Computed values

With r²SCAN with a full core hole, we obtain for an O atom (neighbours Ga at 1.83 Å (which has 4 O), Zn at 1.87 Å (4 O), In at 2.18 Å (6 O)) in a-InGaZnO4 (melt-quench model no. 2, without defects, 1 eV smearing, energy calibration from the experimental ZnO peak position) (remark: such values missed their lab check; a learned potential made the glass) an onset of the O K-edge absorption (where the cross-section reaches 0.25 Mb) of 532.08 eV, a centroid of the O K-edge absorption (over 528 to 548 eV) of 538.88 eV, a peak energy of the O K-edge absorption (1st of 4 peaks) of 534.9 eV, a peak energy of the O K-edge absorption (2nd of 4 peaks) of 537.8 eV, a peak energy of the O K-edge absorption (3rd of 4 peaks) of 543.0 eV and a peak energy of the O K-edge absorption (4th of 4 peaks) of 547.1 eV.